{"compound": "W(110) loaded with 14.2 F per nm², starting from the bare surface", "system": "one impact of a neutral 15 eV Ar atom, incident along the normal, aimed at a point 0.1 Å from the middle of the widest gap between the top atoms, on a line that passes 1.92 Å from F 1.6 Å above the top and 1.74 Å from F 1.2 Å above the top, slab at 0 K", "method": "r2SCAN molecular dynamics", "remark": "one trajectory, not a mean", "kinetic energy of the atoms that stay (at the run's end, after 180 fs) [eV]": 3.85, "gain in potential energy (at the run's end, after 180 fs) [eV]": 5.39, "energy carried off by the damping that stands for the surrounding solid (at the run's end, after 180 fs) [eV]": 0.55}
{"compound": "bromine-terminated silicon (100) in the 2×1 reconstruction (one Br at each end of every dimer)", "system": "one impact of a neutral 25 eV Kr atom, straight down the normal, aimed 0.93 Å off the Br atom sitting 2.1 Å above the top and 0.70 Å off the Si atom at the top, slab at 0 K", "method": "r2SCAN molecular dynamics", "remark": "one trajectory, not a mean", "kinetic energy of the atoms that stay (at the run's end, after 680 fs) [eV]": 6.11, "gain in potential energy (at the run's end, after 680 fs) [eV]": 8.30, "energy carried off by the damping that stands for the surrounding solid (at the run's end, after 680 fs) [eV]": 8.95}